Computed values

Crystal, Case, Functional, Remark, Cross section at the 1st of 2 maxima in the O K-edge NEXAFS spectrum [Mb], O K-edge absorption cross section at the 2nd of 2 peaks [Mb]
amorphous phase of InGaZnO4 (3 K/ps quench), "mean spectrum of 8 random O atoms, quenched, defect-free, sample ID 3, 1 eV broadening applied, energy calibrant: measured ZnO peak", r2SCAN with half a core hole, not checked against measurements; a learned potential made the glass, 0.99, 1.01